* an isolated pair of neutral Al and Au atoms, lowest electronic state found, spin-unrestricted: scalar-relativistic r2SCAN mean-square total spin ⟨S²⟩ at a distance of 0.25 Å 2.02, mean-square total spin ⟨S²⟩ at a distance of 0.3 Å 2.01, mean-square total spin ⟨S²⟩ at a distance of 0.35 Å 2.01, mean-square total spin ⟨S²⟩ at a distance of 0.4 Å 2.01, mean-square total spin ⟨S²⟩ at a distance of 0.45 Å 2.01, mean-square total spin ⟨S²⟩ at a distance of 0.5 Å 2.01
* P42/nmc-phase HfO₂ with 6.25% La and 6.25% Y cation substitution, compensated by vacancies on 3.12% of the O sites, unstressed, disorder represented by a single Hf₂₈La₂Y₂O₆₂ quasirandom cell: r2SCAN+rVV10 (remark: the tetragonal cell is distorted, and is tetragonal only on average) effective coordination number of lanthanum 7.7, average length of bonds to La 2.434 Å, effective coordination number of hafnium 6.7, average length of bonds to Hf 2.139 Å, effective coordination number of yttrium 7.6, average length of bonds to Y 2.316 Å
* anatase TiO2 with 1 Nd for Ti and 1 Ta for Ti in 8 formula units, lowest arrangement found, stress-free, space group P1, the ideal anatase cell's axes a ≤ b, single domain at 0 K and fixed strain: DFT-PBEsol (remark: the same calculation in r2SCAN+rVV10 missed its lab check; the cell is polar, so this may be a frozen ferroelectric's response) effective k value along a over ±1 MV/cm 51.6, field-induced polarization along a at 1 MV/cm (stiffer sense) 4.41 μC cm⁻², capacitive energy density at an a-axis electric field of 1 MV/cm with the stiffer polarity 2.16 J/cm³, P_ind at 1 MV/cm along the more polarizable of +a and −a 4.56 μC cm⁻², energy stored per unit volume at 1 MV/cm along a, in the more easily polarised sense 2.29 J/cm³
* clean, stepped (001) surface of silicon (2×1, SB steps, rebonded edge), reaction SiH3CH3(g) → SiH2CH3* + H* (dissociative adsorption) at two neighbouring rebonded atoms at a step's foot (bare Si and bare Si), in-plane supercell area 4.73 nm²: HSE06-D3(BJ)//r2SCAN+rVV10 (remark: r2SCAN+rVV10 missed its lab check on barriers; a structure isn't fully relaxed; the steps were kept buckled, though a level form with spins is lower in some methods) activation energy for the back reaction 2.09 eV
* bare W(110), reaction AlMe3 → C3H8Al* + H* (by C-H scission; AlMe3 = trimethylaluminium) at a full inhibitor layer of acetic acid (bound by AcOH → C2H3O2* + ½ H2; 7.4 per nm²), less one molecule per cell,, 1.48 nm² cell, gas at 10 Pa: transition-state theory on r2SCAN+rVV10 (remark: not checked against measurements; the inhibitors move aside, over an unknown barrier; with estimated vibrations) activation energy of the reaction from the adsorbed state, from the local Arrhenius slope at 250 °C 0.70 eV, log₁₀ of the Arrhenius prefactor for the surface reaction starting from the adsorbed state, in s⁻¹, at 250 °C 13.1, log10(k/s⁻¹) from the adsorbed state at 250 °C 6.4, log10 of the reverse rate constant in s⁻¹ at 250 °C 6.5, log10 of the probability of reaction per gas-surface collision at 250 °C -8.6
* Ru [Fm-3m], Te on Ru's site at the intrinsic stacking fault on (111): r2SCAN (VASP) (remark: this method missed its lab check; the reference site may not be converged) Δγ per 1% of sites (dilute random solution estimate) 45.5 mJ/m²
* N-covered NiAl(110) at a coverage of 13.0 N atoms/nm², starting from the clean surface, 0.92 nm² slab cell: r2SCAN+rVV10 (remark: a rebuilt layer, which a real surface needn't reach; from a provisional projection) mean N-Al ICOHP for added N bonded to 3 Al -6.67 eV, mean ICOBI per N–Al bond, added N with 3 Al neighbors 0.80
* gas-phase reaction AlH(CH3)2 → Al(CH3) + CH4: optB88-vdW//PBE0-D3(BJ) (remark: the same calculation in ωB97M-V missed its lab check on main-group barriers) ΔH‡(298 K), single step 273.4 kJ/mol
* otherwise H-covered 4H-SiC(000-1) with bilayer steps, reaction BH3(g) → BH2* + H* (dissociative adsorption; BH2 goes to the C atom and H to the Si atom) at an atom of a step's edge and a top atom bonded to it (bare Si and bare C), 2.62 nm² cell: transition-state theory on HSE06-D3(BJ)//r2SCAN+rVV10 (remark: r2SCAN+rVV10 missed its lab check on barriers) log10 of the surface reaction rate constant in s⁻¹, starting from the adsorbed state, at 1100 °C 12.3, log10 of the surface reaction rate constant in s⁻¹, starting from the adsorbed state, at 1350 °C 12.3, log10 of the surface reaction rate constant in s⁻¹, starting from the adsorbed state, at 1600 °C 12.4
* gaseous SiHBr2⁺, singlet, cation of: dibromosilyl radical: ωB97X-D3(BJ) R_Si–H 1.464 Å, Si–Br interatomic distance (central atom to ligand) 2.097 Å, angle subtended at Si by two Br atoms 121 degrees, ∠Br–Si–H 119 degrees
* α-cristobalite SiO2(101) with 2.4 OSiMe3 and 2.4 OH per nm², C atom (bonded to 3 H and Ga; one of 3 alike) of intact adsorbed GaMe3, coverage 0.61 per nm²: HSE06 ΔSCF on r2SCAN+rVV10 geometries (remark: not checked against measurements; one of several forms of this termination) E_B(C 1s) − E_B(C 1s, C bonded to 3 H and Ga in gas-phase GaMe3) -1.51 eV
* zinc-blende InP [F-43m], W on In's site, charge +1, 2 unpaired electrons, no free-carrier scattering, 1e20 defects/cm³: r2SCAN + T-matrix and Boltzmann transport (remark: this method missed its lab check on dopants that give free carriers; the defect's scattering is probably a little low; leaves out scattering by the defect's spin or reorientation) κ_ph at T = 200 K 49.2 W/mK, κ_ph at T = 400 K 27.0 W/mK, κ_ph at T = 600 K 17.8 W/mK
* the reaction Ta(N(CH3)2)2(NH3)* → Ta(N(CH3)2)2* + NH3* on N-terminated ε-TaN(10-11): rev-vdW-DF2 (remark: this method puts whole depositions too far uphill) energy change of the surface reaction, each species adsorbed on its own -0.50 eV
* ligand exchange between [WO₂F₂(OH)(H₂O)]⁻ and HF yielding [WO₂F₃(H₂O)]⁻ and H₂O in aqueous solution: ωB97M-V/SMD//B3LYP-D4 with 12 explicit outer waters (remark: not checked against measurements, and ωB97M-V/SMD's mean absolute error on binding constants is 1.8 log units) decadic logarithm of K_eq at 25 °C 2.0, standard-state reaction Gibbs free energy (25 °C) -11.4 kJ/mol
* N₂ interstitial in amorphous InGaZnO₄ with a low mass density of 4.75 g cm⁻³, site next to a void, relaxing at q = 0 to an N₂ molecule with no N–metal bonds, Fermi level at the CBM, referenced to gas-phase N₂: DD-PBE0 (remark: a learned potential made the glass; not checked against measurements; without dispersion; one site in one model) formation energy in charge state 0 -0.04 eV
* gaseous MnH, name: manganese monohydride: ωB97X-D3(BJ) (remark: a ground state's spin is unsure) R_Mn–H 1.749 Å
* gaseous S2Cl2, name: disulfur dichloride: binary-encounter-Bethe (BEB) theory on Hartree-Fock orbitals with an ωB97M-V threshold (remark: not checked against measurements) electron-impact ionisation rate coefficient for Maxwellian electrons at kT = 2 eV 2.9e-16 m³/s, electron-impact ionisation rate coefficient for Maxwellian electrons at kT = 3 eV 2.5e-15 m³/s, electron-impact ionisation rate coefficient for Maxwellian electrons at kT = 5 eV 1.7e-14 m³/s, electron-impact ionisation rate coefficient for Maxwellian electrons at kT = 10 eV 9e-14 m³/s
* defect complex of an oxygen vacancy and an added hydrogen atom near the a-HfO₂/a-SiO₂ heterointerface, within non-crystalline HfO₂, 1.2 Å from interface no. 1: DFT-r2SCAN (remark: one site in one model; a metastable level in HSE06; the glass itself may hold the carrier; the passivant doesn't stay bonded at the defect; the same calculation in HSE06 missed its lab check) thermodynamic charge-state transition energy (+2/+1) measured from the valence band top of amorphous HfO₂ 0.69 eV
* wurtzite-type AlN with gadolinium substituted on 33.3% of the cation sites, (0001) film, equibiaxial strain -2%, one SQS realization, cell contents Al₃₂Gd₁₆N₄₈: r2SCAN+rVV10 effective coordination number of aluminum 3.9, average length of bonds to Al 1.910 Å, effective coordination number of gadolinium 4.0, average length of bonds to Gd 2.245 Å, effective coordination number of nitrogen 3.3, average length of bonds to N 1.951 Å
* gas-phase dissociative electron attachment e⁻ + Mo(NMe2)3 → Mo(NMe2)2 + NMe2⁻: ωB97M-V//ωB97X-D3(BJ) (remark: not checked against measurements) E_th (thermochemical, 0 K) 2.67 eV
* GaAs (gallium arsenide), Cu substituting for Ga, charge -2, atom: Ga with 4 As at 2.42 to 2.47 Å, 4.0 Å from the defect: r2SCAN ΔSCF (remark: such values missed their lab check, which had only other elements; one k-point can split like atoms by about 0.3 eV) Ga 2p core-level shift relative to the perfect crystal -0.57 eV, Ga 2p initial-state CLS vs. defect-free bulk -0.56 eV, screening contribution to the Ga 2p binding-energy shift with respect to the pristine crystal -0.01 eV
* the gas-phase dissociation SiF3(NH2)⁻ → SiF2(NH2)⁻ + F: ωB97M-V//ωB97X-D3(BJ) (remark: not checked against measurements; the ion is at best metastable; a dipole-bound anion wouldn't show in this basis) E_diss at 0 K 4.38 eV
* amorphous Al₂O₃ with 7.2 OH/nm², MoCl5 adsorbed on a full inhibitor layer of methanethiol (bound by MeSH + OH* → CH3S* + H2O; 4.5 per nm²), in-plane cell area 1.11 nm²: r2SCAN+rVV10 (remark: not checked against measurements; one patch of a glass that a learned potential made; the slab has a lower form) molecular adsorption energy (negative if bound) -1.53 eV
* orthorhombic HfO2(100) on amorphous Al2O3, Al atom (bonded to 4 O at 1.75 to 1.77 Å; 3.8 Å into the amorphous Al2O3 from the interface) in a stack: HSE06 ΔSCF (remark: atoms' shifts narrowly missed their lab check; one small model of the interface; the frozen core made Al's shifts 12% off in test molecules) Al 2p chemical shift from the average binding energy in the bulk-like region of the amorphous Al₂O₃ 0.35 eV